The (11-20) surface plane of MgAs$_{2}$O$_{6}$ (P-31m) (9.6 Å thick film) was studied in SCAN+rVV10, where its electron affinity equals 5.31 eV.
Within HSEsol, YTlSeTe (P-6m2) is found to have a calculated band gap of 1.36 eV.
Zr$_{5}$C$_{4}$O (C2/m) was studied in optB86b-vdW, where its density of states within about 0.4 eV of the Fermi level equals 0.302 states/eV per atom.
A neutral vacant sulfur site (site 4 of 4) in Zr$_{2}$TiS$_{4}$Se$_{2}$ (Cm) (36-atom supercell) was studied in HSE06+D3(BJ), where its calculated gap between filled and empty levels equals 0.590 eV, its net spin moment of the cell equals 2 μB and its largest spin moment on one atom equals 0.707 μB.
A neutral boron interstitial defect in Sr$_{2}$Pd$_{5}$P$_{2}$ (P4/mmm) (36-atom supercell, elemental reference states) was studied in HSE06 hybrid DFT (remark: doubtful: it includes the strain energy of another functional's geometry), where its defect formation energy equals 0.42 eV.
A neutral vacant silicon site (site 3 of 5) in SnSi$_{5}$C$_{2}$Ge$_{4}$ (P1) (24-atom supercell) was studied in GFN1-xTB (tight binding), where its density of states within about 0.4 eV of the Fermi level equals 0.270 states/eV per atom.
Y$_{2}$VRh$_{3}$ (R-3m) was studied in LAK (remark: doubtful: it includes the strain energy of another functional's geometry), where its energy of formation equals -0.70 eV per atom.
Within r²SCAN+SOC, the (110) surface plane of MgHf$_{2}$Zr (P4mm) (10.9 Å thick film) is found to have a density of states within about 0.2 eV of the Fermi level of 1.099 states/eV per atom.